{"formula": "short-circuited SrRuO3/BaTiO3/SrRuO3 (001) capacitor with a tetragonal P4mm film and SrO-terminated electrodes", "case": "9 cation planes thick, ending in TiO2, cubic perovskite SrRuO3 strained to fit the film, abrupt single-domain model, polarity named as it started, planes counted from the interface that the polarization points away from", "xc": "r2SCAN+rVV10", "remark": "not checked against measurements; the film lost most of its polarization as it relaxed", "DOS(EF) of cation plane 7 [per eV per cation]": 0.0035, "DOS(EF) of cation plane 8 [per eV per cation]": 0.0014, "DOS(EF) of cation plane 9 [per eV per cation]": 0.054}
{"formula": "short-circuited Mo(110)/Hf0.5Zr0.5O2(001)/Mo(110) capacitor with a polar Pca2_1 film", "case": "8 cation planes thick, ordered alloy, bcc Mo strained to fit the film, single domain, polarization counted from cubic fluorite, with Si in place of all the outermost cations at its top interface, polarized toward the top interface, planes counted from the interface that the polarization points away from", "xc": "r2SCAN+rVV10", "remark": "not checked against measurements; an interface reacted", "DOS(EF) of cation plane 7 [per eV per cation]": 0.011, "DOS(EF) of cation plane 8 [per eV per cation]": 0.034}